r²SCAN, static, by perturbation theory gives Ag2ZnIn2S5 (C2221) a powder-averaged static d of 12.51 pm/V and a largest static d for like polarisations of 17.10 pm/V.